Computed values

Q: What does transition-state theory on rev-vdW-DF2//r2SCAN+rVV10 (no better than guessing on published processes) give for the initial uptake of tricarbonyl(trimethylenemethane)ruthenium after the inhibitor 3-hexyne (100 Pa; a full layer wherever it stays) on bare TiN(100) versus amorphous SiO2 with 4.1 OH per nm² (precursor at 10 Pa) (remark: this method missed its lab check on sticking probabilities; first steps on ideal surfaces, not a film's selectivity; one patch of a glass that a learned potential made; the limits are for a further step that takes 1 s or no time; the reference surface relaxed to a lower form; the slab has a lower form; this approach missed its lab check on selectivity; uptake on TiN(100) is rough)?
A: The log₁₀ of uptake rate on TiN(100) over SiO₂ (lower limit, 150 °C) is 2.6, the log₁₀ of uptake rate on TiN(100) over SiO₂ (lower limit, 250 °C) is -0.4, the log₁₀ of uptake rate on TiN(100) over SiO₂ (lower limit, 350 °C) is -15.7, the upper-bound log10 uptake-rate ratio TiN(100)/SiO₂ at 150 °C is 7.3, the upper-bound log10 uptake-rate ratio TiN(100)/SiO₂ at 250 °C is 7.9 and the upper-bound log10 uptake-rate ratio TiN(100)/SiO₂ at 350 °C is -6.5.